Calculated properties

formula; case; theory; remark; minimum energy thermochemically required for the reaction at 0 K [eV]
the gas-phase ion-pair formation e⁻ + PbO2 → PbO⁺ + O⁻ + e⁻; -; B2GP-PLYP-D3(BJ)//ωB97X-D3(BJ); not checked against measurements; 9.55
gas-phase dissociative electron attachment e⁻ + 1-C4H8 → allyl⁻ + CH3; parent molecule: 1-butene, allyl: allyl radical; PBE0-D3(BJ)//ωB97X-D3(BJ); not checked against measurements; 2.64
the gas-phase dissociative ionization e⁻ + SnBr4 → SnBr3⁺ + Br + 2 e⁻; -; CCSD(T)//ωB97X-D3(BJ); not checked against measurements; 11.19
dissociative ionization of gas-phase TaHF3 by electron impact to give TaHF2⁺ + F + 2e⁻; -; CCSD(T)//ωB97X-D3(BJ); not checked against measurements; 14.14
the gas-phase dissociative electron attachment e⁻ + RhF(CO)3 → Rh(CO)3⁻ + F; -; PBE0-D3(BJ)//ωB97X-D3(BJ); not checked against measurements; 1.82
gas-phase ion-pair formation e⁻ + ZnCl2(OMe2) → ZnCl(OMe2)⁺ + Cl⁻ + e⁻; -; r²SCAN-D4//ωB97X-D3(BJ); not checked against measurements; 7.43
dissociative (e,2e) reaction of gas-phase ZnCl2(PH3) leading to neutral ZnCl(PH3) and the Cl⁺ ion; -; CCSD(T)//ωB97X-D3(BJ); not checked against measurements; 17.50
gas-phase dissociative electron attachment e⁻ + tBuSH → StBu⁻ + H; parent molecule: tert-butanethiol; r²SCAN-D4//ωB97X-D3(BJ); not checked against measurements; 1.66
gas-phase dissociative electron attachment e⁻ + SiPhCl3 → SiPhCl2⁻ + Cl; -; B2GP-PLYP-D3(BJ)//ωB97X-D3(BJ); not checked against measurements; 2.39
gas-phase ionizing electron–Si(O)HBr collision yielding Br + Si(O)H⁺ + 2e with the ion in a rearranged structure; -; CCSD(T)//ωB97X-D3(BJ); not checked against measurements; 9.99
gas-phase dissociative electron attachment e⁻ + mmp → CH3OCH2C(CH3)2 + O⁻; parent molecule: 1-methoxy-2-methyl-2-propoxyl radical; r²SCAN-D4//ωB97X-D3(BJ); not checked against measurements; 2.54
dissociative (e,2e) reaction of gas-phase CH2CHO leading to neutral C2H3 and the O⁺ ion; parent molecule: vinoxy radical; PBE0-D3(BJ)//ωB97X-D3(BJ); not checked against measurements; 19.33
gas-phase DEA reaction SiHFBr + e⁻ → SiHF + Br⁻; -; r²SCAN-D4//ωB97X-D3(BJ); not checked against measurements; -0.25
gas-phase dissociative electron attachment e⁻ + BCl2(dmae) → BCl2⁻ + dmae; dmae: 2-dimethylaminoethoxo; ωB97M-V//ωB97X-D3(BJ); not checked against measurements; 5.01
gas-phase ion-pair process e⁻ + Ni(NH2)2 → Ni(NH2)⁺ + NH2⁻ + e⁻; -; B2GP-PLYP-D3(BJ)//ωB97X-D3(BJ); not checked against measurements; 9.80
the gas-phase dissociative electron attachment e⁻ + HNEtMe → CH3NHCHCH3⁻ + H; parent molecule: ethylmethylamine; ωB97M-V//ωB97X-D3(BJ); not checked against measurements; 4.26